First-principles data

When a neutral vanadium vacancy (site 1 of 2) in W5V3 [P4/mmm] (32-atom cell, V-rich growth conditions) is calculated with r2SCAN+D3(BJ) (remark: doubtful: it includes the strain energy of another functional's geometry), the formation energy is 4.7 eV.
We ran r2SCAN0 on As incorporated on the O sublattice (5-fold site) in BaAl2O4 (barium monoaluminate) [P6322] (3.12% As substitution) and found that its calculated occupied-unoccupied gap is 2.731 eV, its M_tot per cell is 1 Bohr magnetons and its highest spin magnetic moment among all atomic sites is 0.444 Bohr magnetons.
We ran MS-B86bl on the (100) facet of PbO2 (lead(IV) oxide) [Pnma] (thickness t = 4.1 Å) and found that its ionization potential is 6.9 eV.
When a neutral Te vacancy (site 5 of 5) in a sheet of Sb4STe5 (20-atom simulation cell) is calculated with HISS, the calculated maximum gap around the Fermi energy is 0.468 eV and the calculated occupied-unoccupied gap is 0.468 eV.